Crystal & Symmetry & System & Functional & Remark & Result \\
\hline
WMn$_{2}$B$_{4}$ & Immm, no. 71 & +1.5% (010) biaxial strain & PBEsol+DMFT & - & largest persistent d-electron local moment in the paramagnet 1.361 Bohr magnetons; largest instantaneous d-shell magnetic moment 2.265 Bohr magnetons \\
RuNiGe2Si2 & R-3m & - & SevenNet-l3i5 (machine-learned potential) & without LO-TO splitting & highest phonon wavenumber at q = 0 (without LO–TO splitting) 294 cm-1 \\
Ti$_{2}$MnFeCu$_{2}$Al$_{2}$ & P$\bar{4}$m2, no. 115 & - & PBEsol & - & ρ 6.352 g/cm3; ⟨d$_{NN}$⟩ 2.540 Å; cell parameter a 4.146 Å; c-axis length 5.894 Å; average distance from the Cu site to its 8 nearest neighbors 2.543 Å \\
BaSr3SeTe3 & Amm2 & - & TPSSh & - & theoretical E$_{g}$ (direct) 2.335 eV \\
Pb$_{4}$N$_{2}$HBr & R$\bar{3}$m, no. 166 & - & r2SCAN & - & ρ 9.404 g/cm3; ⟨d$_{NN}$⟩ 2.667 Å; cell parameter a 3.751 Å; c-axis length 40.76 Å; d$_{avg}$ (Pb site to first-shell neighbours) 2.605 Å \\
HfSi$_{2}$O$_{6}$ & C222, no. 21 & P = 20 GPa & HSE06@PBE & - & theoretical E$_{g}$ (direct) 4.355 eV \\
Cs$_{2}$Cu$_{2}$Cd$_{2}$Se$_{3}$S & Cm, no. 8 & +1.5% axial strain in the [100] direction & r2SCAN & - & conduction-band effective mass 0.32 m_e \\
Zr$_{4}$FeAl$_{2}$O & P$\bar{3}$m1, no. 164 & - & r2SCAN & - & theoretical bandgap energy 0.00 eV \\